Computed values

Within TASK, Ge2TeS3 [C2] is found to have a mean electron effective mass of 1.00 electron masses. monoclinic C<sub>3</sub>H<sub>3</sub>BrN<sub>2</sub>S<sub>3</sub> [P2<sub>1</sub>/m] was studied in LDA (remark: doubtful), where its mean electron effective mass equals 3.75 electron masses. Within r2SCAN, monoclinic CdZn<sub>4</sub>SeTe<sub>4</sub> [Cm] is found to have a mean electron effective mass of 0.13 electron masses. Within r2SCAN, CdSc2SiO6 [R3] is found to have a mean electron effective mass of 0.63 electron masses. LiAg2NbSe4 [P-42m] was studied in HSE06, where its mean electron effective mass equals 1.16 electron masses. Within HLE16, monoclinic ZnHgS<sub>2</sub> [P2<sub>1</sub>/m] (in the unit cell of CdHgS<sub>2</sub>) is found to have a mean electron effective mass of 0.33 electron masses. Within TASK, monoclinic AsCl<sub>5</sub> [C2/m] (at a pressure of 1.5 GPa) is found to have a mean electron effective mass of 0.63 electron masses. MgAgGaSe3 [Cm] was studied in mBEEF, where its mean electron effective mass equals 0.16 electron masses. tetragonal Mg<sub>2</sub>Ti<sub>2</sub>Ir<sub>2</sub>InAl [P-4m2] (under biaxial strain of +1% in the (001) plane, other dimensions fixed) was studied in LAK (remark: doubtful), where its mean electron effective mass equals 2.18 electron masses. Within HLE16, Na2PbMnP2O8 [P-3m1] is found to have a mean electron effective mass of 1.88 electron masses. Cd3Be2STe4 [Cm] was studied in r2SCAN+D3(BJ), where its mean electron effective mass equals 0.17 electron masses. Sr2AgO2I [R-3m] was studied in HSE06, where its mean electron effective mass equals 0.54 electron masses. Within HSE06, trigonal B<sub>4</sub>NP<sub>2</sub>As [P3m1] is found to have a mean electron effective mass of 0.28 electron masses. trigonal SiC [P3m1] (under biaxial strain of +2% in the (11-20) plane, other dimensions fixed) was studied in revTPSS, where its mean electron effective mass equals 0.34 electron masses. When unstrained SiC (phase not stated) is measured, the electron mass is 0.6 m_e (mean value). triclinic C<sub>28</sub>H<sub>30</sub>O<sub>2</sub>S<sub>2</sub> [P-1] (at a pressure of 3 GPa) was studied in r2SCAN+D4 (remark: doubtful: the cell isn't fully relaxed), where its mean electron effective mass equals 1.13 electron masses. cubic IrSbTe [P2<sub>1</sub>3] (+1% equibiaxial strain in (111)) was studied in r2SCAN, where its mean electron effective mass equals 0.98 electron masses. double perovskite MgLa<sub>2</sub>GeO<sub>6</sub> (-3% equibiaxial strain in (0001)) was studied in HSE06, where its mean electron effective mass equals 0.81 electron masses. InGaS3 [Cmc21] (+1% uniaxial strain along [001], other dimensions held) was studied in r2SCAN+D3(BJ), where its mean electron effective mass equals 0.24 electron masses. rhombohedral MnS [R-3m] (in the unit cell of MnSe) was studied in LDA (remark: doubtful), where its mean electron effective mass equals 1.56 electron masses. Within r2SCAN+rVV10, C4H4TlI3N2 [P-1] (remark: doubtful) is found to have a mean electron effective mass of 1.75 electron masses. In4Al3N7 [R3m] (on the lattice of Sc4Al3N7) was studied in PBEsol, where its mean electron effective mass equals 0.35 electron masses. Within r2SCAN+D3(BJ), rhombohedral COS [R3m] is found to have a mean electron effective mass of 1.65 electron masses. Rb2SnH5F [I4mm] (+2.25% uniaxial strain along [100], other dimensions held) was studied in PBEsol, where its mean electron effective mass equals 0.51 electron masses. Within LDA, rhombohedral BaLi<sub>4</sub>As<sub>2</sub> [R-3m] is found to have a mean electron effective mass of 0.39 electron masses.